Calculated properties

DFT (r2SCAN) predicts that a Zn atom (bonded to 4 O at 1.91 to 2.02 Å) in underdense amorphous InGaZnO4 of density 4.75 g/cm³ (defect-free, quenched sample 2) (remark: such values missed their lab check; a learned potential made the glass) has an electric quadrupole interaction constant C_Q(⁶⁷Zn) of -21.0 MHz and a η_Q of 0.70.